[DFT (LDA)] magnesium and zirconium co-doped GaN, hexagonal BN-like polymorph with planarity enforced, 16.7% and 16.7% of cation sites respectively, clamped to the wurtzite phase's (0001) plane at +2% biaxial strain, one quasi-random Ga32Mg8Zr8N48 cell (remark: the same calculation in HSE06 missed its lab check): calculated Eg (counting any defect levels) = 1.27 eV
[transition-state theory with Eckart tunneling on ωB97M-V//ωB97X-D3(BJ)] Ti(CH₃CH(CH₃)O)4 + HCl → Ti(CH₃CH(CH₃)O)3Cl + CH₃CH(CH₃)OH (gas phase) (remark: this method missed its lab check on rates; overstated, as the saddle lies below the reactants): common logarithm of the limiting high-pressure reaction probability per collision at 100 °C = -0.9, common logarithm of the limiting high-pressure reaction probability per collision at 200 °C = -1.7, common logarithm of the limiting high-pressure reaction probability per collision at 300 °C = -2.2, common logarithm of the limiting high-pressure reaction probability per collision at 400 °C = -2.5
[RPBE//rev-vdW-DF2] the reaction Ni(CH2CHCH2)(Cp)* → Ni(CH2CHCH)(Cp)* + H* on Ni/Si-terminated NiSi(111) precovered with 1.7 CH2CHCH2 per nm², 1.16 nm² cell: forward barrier Ea,fwd, referenced to the adsorbed reactant = 1.20 eV, apparent activation energy relative to the gas-phase reactant = 0.93 eV
[LAK on r2SCAN geometries] amorphous indium gallium zinc oxide with an atomic ratio of In:Ga:Zn = 1:1:4, In atom (bonded to 5 O; 3.68 Å from the defect) at an O vacancy holding one H (charge -1; as H on metal; the missing O was bonded to 1 Ga and 2 Zn; nearest metals Ga at 1.6 Å, Zn at 1.7 Å, Zn at 2.3 Å, Zn at 3.1 Å and Zn at 3.2 Å) (remark: such values missed their lab check, which had only other elements; a learned potential made the glass; metals trap two of the electrons, and in HSE06 such forms are almost never as stable as charge +1): C_Q(¹¹⁵In) = -267 MHz
[rev-vdW-DF2] (110) facet of RuAl, Al/Ru-terminated, with adsorbed CH₃O, 1.01 nm² cell (remark: not checked against measurements): average formation energy ΔE_form per adsorbed species at 1.0 adsorbates/nm², with gaseous CH₄, H₂O and H₂ as references = 0.15 eV, average formation energy ΔE_form per adsorbed species at 3.0 adsorbates/nm², with gaseous CH₄, H₂O and H₂ as references = 0.19 eV, average formation energy ΔE_form per adsorbed species at 3.9 adsorbates/nm², with gaseous CH₄, H₂O and H₂ as references = 0.18 eV, average formation energy ΔE_form per adsorbed species at 5.9 adsorbates/nm², with gaseous CH₄, H₂O and H₂ as references = 0.20 eV, average formation energy ΔE_form per adsorbed species at 7.9 adsorbates/nm², with gaseous CH₄, H₂O and H₂ as references = 0.27 eV, average formation energy ΔE_form per adsorbed species at 8.9 adsorbates/nm², with gaseous CH₄, H₂O and H₂ as references = 0.43 eV
[r2SCAN+rVV10] freestanding (111)-oriented HfO₂ thin film 2 cation layers thick, cut from the ferroelectric orthorhombic Pca2_1 phase, polar axis c, with 4 × (O replaced by 2 F) on each face per 45 Å² cell (remark: not checked against measurements; it may have no barrier to the lower form; only metastable): interlayer relaxation between cation layers 1 and 2 relative to the bulk (numbered from the positive polar surface) = 5.6 %
[PBE0-D3(BJ) on r2SCAN+rVV10 geometries] GeSe₂ glass, reaction Se-Se + HBr → Se-Br + H-Se of one molecule with one Se-Se bond, at one 2.34 Å bond picked for a low transition state and for a low product, with the attacked Se bonded to 1 Se and 1 Ge, and the leaving Se to 1 Se and 1 Ge at an angle of 101° to the bond (remark: a learned potential made the glass; the highest of 2 saddles): calculated zone-center band gap of the transition-state supercell = 2.59 eV
[PBEsol on r2SCAN+rVV10 geometries] ferroelectric orthorhombic (Pca2_1) Hf₀.₅Zr₀.₅O₂(111) sandwiched between short-circuited Rh(111) electrodes, 6 cation planes thick, ordered alloy, fcc Rh strained to fit the film, abrupt single-domain model, polarization counted from cubic fluorite, with 1/2 F added for each outermost cation at its top interface, polarized toward the top interface (remark: not checked against measurements; rough, as the potential in the film isn't linear; the film became distorted at an interface): change in conduction band offset at the top electrode relative to the stoichiometric interface = 0.32 eV